{"formula": "molybdenum mononitride (MoN)", "sg": "P31c", "case": "Mg_Mo defect (site 1 of 2), 1-in-24 replacement", "xc": "r²SCAN", "density of states within about 0.4 eV of the Fermi level [states/eV per atom]": 0.377}
{"formula": "Al5P3Sb2", "sg": "Imm2", "case": "neutral Sb interstitial, 50-atom cell, from the pure elements", "xc": "GGA-PBEsol", "formation energy [eV]": 3.36}
{"formula": "CoSc2Mg", "sg": "P4/mmm", "xc": "PBEsol+DMFT", "largest lasting moment of a d shell in the paramagnet [μB]": 0.320, "largest instantaneous moment of a d shell [μB]": 1.431, "mass enhancement of the quasiparticles": 1.316}
{"formula": "ZnAu4LaMg2(10-10) surface", "sg": "R-3m", "case": "d_slab = 5.2 Å", "xc": "HSE", "computed band gap [eV]": 0.00}